First-principles data

formula, space group, case, theory, remark, result
gaseous Ge(OEt)3, -, name: triethoxogermanium, ωB97M-V//ωB97X-D3(BJ), -, energy of the relaxed cation relative to the cation at the neutral geometry -1.40 eV; anion relaxation energy (E_relaxed − E_neutral geometry) -1.03 eV
"AlMe3 adsorbed on hydroxylated β-Ga2O3(010), with 5.8 terminal OH and 5.8 bridging OH per nm²", -, "coverage 0.73 per nm², reacted: split into AlC2H6 (on O) and CH3 (on Ga), 1 Al-C bond opened", r2SCAN+rVV10, "not checked against measurements; counts from the monomer, though the vapour can be largely dimers; other products may be lower", reactive adsorption energy from the gas (negative if exothermic) -2.62 eV
NH2OH-induced Zr-O bond rupture in the Zr(OH)3-OZr(OH)3 cluster model of ZrO2 in aqueous media with the reagent's O as the donor atom, -, "with 3 extra water molecules treated explicitly, 1 mol L⁻¹ etchant, direct pathway involving no adduct", PBE0-D3(BJ)/SMD//B3LYP-D4, "this method missed its lab check; the metal has fewer neighbors than in many solids, so may react far more easily than its film; the metal may hold too few waters; ωB97M-V's barriers on metals are below measured ones; forms with a further bridge, which can be much lower, were left out", activation free energy at 25 °C (largest rise from the reactants or any earlier minimum) 45.2 kJ/mol; lg(k/s⁻¹) per bond from Eyring theory at 25 °C and c(etchant) = 1 mol/L 4.9
bare Ru(0001), -, "reaction [C2H3O2]* + Ru(tmm)(CO)3 → [C2H3O2]Ru(tmm)(CO)2* + CO (Ru(tmm)(CO)3 = tricarbonyl(trimethylenemethane)ruthenium) at a full inhibitor layer of acetic acid (bound by AcOH → C2H3O2* + ½ H2; 7.6 per nm²), 1.57 nm² cell, gas at 10 Pa", transition-state theory on r2SCAN+rVV10, not checked against measurements; an unconfirmed saddle; with estimated vibrations, "log₁₀ of the net reaction rate per surface site (s⁻¹) at 150 °C, side reactions ignored -24.8; log₁₀ of the net reaction rate per surface site (s⁻¹) at 250 °C, side reactions ignored -20.3; log₁₀ of the net reaction rate per surface site (s⁻¹) at 350 °C, side reactions ignored -17.2"
attack of HF in water that breaks the Si-Si bond of SiH2(OH)-Si(GeH3)3 (a model cluster for SiGe), -, "extra explicit waters: 3, etchant: 1 M, mechanism: associative", PBE0-D3(BJ)/SMD//B3LYP-D4, this method missed its lab check, "relative Gibbs energy of the pre-reactive complex (25 °C, separated reactants as zero) 15.8 kJ/mol; Gibbs free energy of the first transition state (Si-F bond formation and 2 H transfers) relative to the separated reactants at 25 °C 57.6 kJ/mol; ΔG for forming the first intermediate, an adduct, from the separate reactants at 25 °C 49.9 kJ/mol; G(TS2) − G(separated reactants) for the Si–Si bond-breaking step at 25 °C 66.2 kJ/mol; relative Gibbs energy ΔG of INT2 (bond cleaved, incoming group bound to the central atom, 25 °C, separated reactants as zero) 56.2 kJ/mol; relative free energy of TS3 (2 H transfers, 25 °C, isolated reactants = 0) 53.5 kJ/mol"
gas-phase protolysis Ir(acac)3 + HCl → Ir(acac)2Cl + Hacac, -, "Hacac: acetylacetone (enol), acac: acetylacetonate", ωB97M-V//ωB97X-D3(BJ), this method missed its lab check on activation energies, "Δ‡H at 298 K (singlet PES, referenced to separated reactants) 108.5 kJ/mol"
B–H bond scission in adsorbed BH to give adatoms on chlorine-precovered Mo(110) (8.9 Cl atoms/nm²), -, supercell area of 1.12 nm², RPBE//rev-vdW-DF2, "not checked against measurements; the surface itself rearranges; the layer rearranges into a higher form than its reference, and a lower one may exist; an adsorbed atom has sunk below the surface", ΔE_rxn (species adsorbed separately) 0.00 eV
monoclinic Al7BN8, Cm, "carbon interstitial (C_i), ordered alloy", hybrid DFT (HSE06), a lower state may be missing; a charge may not be stable; the host's gap may be too narrow; this method missed its lab check, ε(0/−) − E_v 3.51 eV; E_c − ε(0/−) 1.54 eV; ε(−/2−) − E_v 3.73 eV; E_c − ε(−/2−) 1.33 eV
hydroxyl-covered (0001) face of alpha-Al2O3 with 15.3 bridged OH groups/nm², -, "band of the bend of CH bonded to two C and Hf (the 2nd highest in wavenumber of 8 such; one mode per cell) at the reacting site after the step O-H* + Hf(MeCp)2Me(OMe) → O-Hf(MeCp)2(OMe)* + CH4, 1.4 nm² surface cell", DFT-PBEsol, such values missed their lab check in r2SCAN+rVV10; the product may have lower forms, ω_harm 1205 cm^-1
germanium (Ge), -, "substitutional chromium impurity (Cr_Ge), net charge: -1, number of unpaired electrons: 3", r2SCAN + T-matrix, not checked against measurements; leaves out scattering by the defect's spin or reorientation, resonance frequency for phonon scattering 1.1 THz
otherwise uncovered (110) surface of GaAs, -, "reaction PH2* → PH* + H* (decomposition of an adsorbed fragment; the group's H moves to a surface As atom that is three or more bonds from its site, and its P atom bonds to a surface Ga atom that is two bonds from its site) at two bonded surface atoms (Ga-PH2 and As-H), 1.35 nm² supercell", r2SCAN+rVV10, not checked against measurements, reaction energy (ΔE_rxn) 1.38 eV; ΔE_r to the product at the lowest-energy site found 0.54 eV
an O vacancy in amorphous In-Ga-Zn oxide (In:Ga:Zn = 3:2:1), -, 174-atom sample no. 8, HSE06 (relaxed in HSE06) + transition-state theory with r2SCAN prefactors, a learned potential made the glass; not checked against measurements, "lg(D / cm² s⁻¹) at 100 °C, Fermi level at E_C, with trapping at charge 0 -21.8; lg(D / cm² s⁻¹) at 200 °C, Fermi level at E_C, with trapping at charge 0 -17.6; lg(D / cm² s⁻¹) at 300 °C, Fermi level at E_C, with trapping at charge 0 -14.7; lg(D / cm² s⁻¹) at 400 °C, Fermi level at E_C, with trapping at charge 0 -12.7"
non-crystalline Ta2O5 with 4.7 surface OH groups per square nanometer, -, "reaction O-H* + Ru(EtCp)2 → O-Ru(EtCp)* + EtCpH (Ru(EtCp)2 = bis(ethylcyclopentadienyl)ruthenium) at a full inhibitor layer of (dimethylamino)trimethylsilane (bound by SiMe3(NMe2) + H* → SiC3H9* + C2H7N; 3.9 per nm²), surface cell area 1.27 nm²", r2SCAN+rVV10, "not checked against measurements; from a constrained structure, not a true saddle; one patch of a glass that a learned potential made; the slab has a lower form", "transition-state level, with the zero of energy at the separated reactants 6.03 eV; ΔE_TS, inhibited minus uninhibited surface, each at its best site 5.90 eV"
amorphous oxide with a metal composition of In:Ga:Zn = 5:1:6, -, "Zn atom (neighbours O at 1.91, 1.98, 1.98 and 2.34 Å; nearest metal Zn at 3.05 Å), quenched sample no. 2, free of defects", LAK ΔSCF on r2SCAN geometries, not checked against measurements; a learned potential made the glass, Zn 2p core-level binding energy shift relative to the Zn average in the defect-free film 0.37 eV
clean Si(001)-2×1, -, "reaction SiH4(g) → SiH3* + H* (dissociative adsorption) at neighbouring atoms of two dimers in one row (bare Si and bare Si), 2.36 nm² cell", r2SCAN+rVV10, "this method missed its lab check on barriers; a state with two lone dangling bonds may have a lower, spin-polarized form", E_a (relative to the adsorbed state) 0.42 eV; ΔE‡ measured from the infinitely separated reactants -0.01 eV; ΔE‡_rev 2.13 eV; overall energy barrier (largest rise from any state to a later one) 0.42 eV
ion-pair dissociation of gaseous CdS into Cd⁺ and S⁻ by electron impact, -, -, r2SCAN-D4//ωB97X-D3(BJ), not checked against measurements, thermochemical threshold E_th(0 K) 7.90 eV
dipolar dissociation (DD) channel e⁻ + WO2Br → O⁻ + [WOBr]⁺ + e⁻ (gas phase), -, -, ωB97M-V//ωB97X-D3(BJ), not checked against measurements, thermochemical threshold E_th(0 K) 13.93 eV
InGaZnO4 in the amorphous state, -, "Ga atom (bonded to 5 O; 3.75 Å from the defect) at an O vacancy (charge +2; the missing O was bonded to 1 In, 1 Ga and 1 Zn; nearest metals In at 1.7 Å, Zn at 2.1 Å, Zn at 3.0 Å, Ga at 3.1 Å and Ga at 3.4 Å)", DFT (r2SCAN), such values missed their lab check; a learned potential made the glass; includes a lasting rearrangement of the glass, quadrupole interaction constant C_Q of the ⁷¹Ga nucleus -24.8 MHz; asymmetry parameter η of the electric field gradient tensor 0.43
"otherwise clean Si0.75Ge0.25(001)(2×1) of an unrelaxed epilayer lattice-locked to silicon, −1.0% biaxial strain", -, "reaction Cl* + H* → HCl(g) (recombinative desorption) at the two atoms of one dimer (Ge-Cl and Ge-H), 2.36 nm² supercell", transition-state theory on RPBE//r2SCAN+rVV10, r2SCAN+rVV10 missed its lab check on barriers; one random arrangement of the alloy; the products lie above the transition state, log10 of the rate constant in s⁻¹ at 400 °C 2.8; log10 of the rate constant in s⁻¹ at 600 °C 5.2; log10 of the rate constant in s⁻¹ at 800 °C 6.7; log10 of the rate constant in s⁻¹ at 1000 °C 7.7
F on O's site in amorphous In-Ga oxide (In:Ga = 3:1), -, "at an O site originally bonded to Ga at 1.95 Å, In at 2.14 Å, In at 2.26 Å, In at 2.45 Å, Fermi level at the conduction band minimum, against ½F2 and ½O2", hybrid DFT (HSE06), a learned potential made the glass; not checked against measurements; one site in one model, defect formation energy E^f[X^q] for q = +1 -1.13 eV
an adlayer of Al(CH3) on Rh(211), -, 1.07 nm² cell, RPBE//rev-vdW-DF2, not checked against measurements, "average formation energy per adsorbate with respect to solid Al, CH4 gas and H2 gas, 10.3 adsorbates/nm² -0.60 eV; average formation energy per adsorbate with respect to solid Al, CH4 gas and H2 gas, 11.2 adsorbates/nm² -0.39 eV"
"dissociative attachment of a free electron to WCl(NH2) (gas phase, products W(NH2)⁻ and Cl)", -, -, PBE0-D3(BJ)//ωB97X-D3(BJ), not checked against measurements; a ground state's spin is unsure, thermochemical threshold E_th(0 K) 4.23 eV
fragmentation of an isolated Rh(CO)3(NO) molecule into Rh(CO)3⁻ and NO upon electron attachment, -, -, r2SCAN-D4//ωB97X-D3(BJ), not checked against measurements, thermochemical threshold E_th(0 K) -0.58 eV
orthorhombic titanium disilicide (TiSi2), Fddd, "C54 crystal, b axis shortest and c longest, [0-11](011) shear loading, all stresses but the applied shear relaxed", DFT (r2SCAN), -, strain perpendicular to the slip plane at a shear strain of 21% 3.1 %; strain perpendicular to the slip plane at a shear strain of 24.5% 3.7 %; strain perpendicular to the slip plane at a shear strain of 26.2% 4.1 %; strain perpendicular to the slip plane at a shear strain of 28% 4.4 %